The (100) surface of CaY2O4 (Pnma) (ending in half a plane of Ca over O, O, Y, YO, O, O, YO, Y, O, O, 2 Ca and O, from the bulk band edges) was studied in HSE06, where its conduction band minimum below the vacuum level equals -0.03 eV.
Within HSE06, the B-Nb₂O₅ (111) surface (terminated by O over O and O, from the bulk band edges) is found to have a conduction band minimum below the vacuum level of 4.22 eV. In the lab, Nb2O5 (phase not stated) shows an electron affinity of 4.25 eV.
Within HSE06, the rhombohedral Sr₂YSbO₆ (10-14) surface (R-3, no. 148) (terminated by O over O and Sr₂YSbO₂, from the bulk band edges) is found to have a conduction band minimum below the vacuum level of 1.53 eV.
Within r2SCAN, the (11-20) surface of CdAl4P4Se (R3m) (ending in CdAl4P4Se over CdAl4P4Se, from the bulk band edges) is found to have a conduction band minimum below the vacuum level of 3.88 eV.
Within r2SCAN, the hexagonal NaBaPdH₃ (0001) surface (P6₃/mmc, no. 194) (terminated by half a layer of Na over BaPdH₃, from the bulk band edges) is found to have a conduction band minimum below the vacuum level of 0.81 eV.
the monoclinic BaMoO₄ (010) surface (C2/m, no. 12) (terminated by half a layer of O over Ba, Mo (out of MoO₂), 2 O (out of MoO₂), half a layer of O and Ba₂Mo₂O₄, from the bulk band edges) was studied in r2SCAN, where its conduction band minimum below the vacuum level equals 2.97 eV.
Within r2SCAN, the orthorhombic CaSn₂O₄ (011) surface (Imma, no. 74) (terminated by half a layer of Ca over Sn, from the bulk band edges) is found to have a conduction band minimum below the vacuum level of 1.51 eV.
Within r2SCAN+rVV10, the monoclinic K₂MnP₂S₆ (011) surface (P2₁/c, no. 14) (terminated by KS₂ over K, from the bulk band edges) is found to have a conduction band minimum below the vacuum level of 2.72 eV.
the tetragonal LaY(AsO₄)₂ (112) surface (I-4, no. 82) (terminated by O over O, from the bulk band edges) was studied in HSE06, where its conduction band minimum below the vacuum level equals 2.51 eV.
Within r2SCAN+rVV10, the (1-10) surface of C18H28Cl4N4O10S2Zn (P-1) (ending in H (out of CHS) over H (out of CH), H, C (out of CH), CH (out of COH), half a plane of H, N, H (out of CH), Cl, C (out of CH), half a plane of H, O (out of COH), H, Cl, O, H (out of CH), H, CH2, C (out of CH), CH, H, CS (out of CHS) and C2O2, from the bulk band edges) is found to have a conduction band minimum below the vacuum level of 1.64 eV.
The (10-1) surface of C2H20CuLi2N6O22P6 (P-1) (ending in O (out of HNO2) over O (out of HP2O3), H (out of HO), H, O (out of HO), H, HP2O2 (out of HP2O3), HNO (out of HNO2) and O, from the bulk band edges) was studied in r2SCAN+rVV10, where its conduction band minimum below the vacuum level equals 4.68 eV.
the monoclinic Sr₂Ru₃O₈ (110) surface (C2/m, no. 12) (terminated by O over O and Sr, from the bulk band edges) was studied in r2SCAN, where its conduction band minimum below the vacuum level equals 3.32 eV.
Within HSE06, the (110) surface of Ca2HfO4 (Pbam) (ending in Ca over O, from the bulk band edges) is found to have a conduction band minimum below the vacuum level of -0.37 eV.
the monoclinic C₄H₆ClCuN₁₀ (100) surface (P2/c, no. 13) (terminated by H over N, from the bulk band edges) was studied in HSE06, where its conduction band minimum below the vacuum level equals 4.50 eV.
the monoclinic TeOF₂ (100) surface (P2₁, no. 4) (terminated by half a layer of F over Te, from the bulk band edges) was studied in HSE06, where its conduction band minimum below the vacuum level equals 2.73 eV.
Within r2SCAN, the double perovskite Ba₂MgWO₆ (111) surface (Fm-3m, no. 225) (terminated by half a layer of Mg over BaO₃, from the bulk band edges) is found to have a conduction band minimum below the vacuum level of 0.88 eV.